First-principles data

Compound & Space group & Case & Theory & Result \\
\hline
InAgO & P-42m & - & DFT-PBE & density 6.276 g/cm³; mean distance to the nearest neighbour 2.168 Å; lattice constant a 5.244 Å; lattice constant c 9.187 Å; mean distance from the Ag site to its 2 nearest neighbours 2.103 Å \\
Na4B2O5 & C2/c & under biaxial strain of +2% in the (100) plane, other dimensions fixed & DFT-PBE & static dielectric constant 8 \\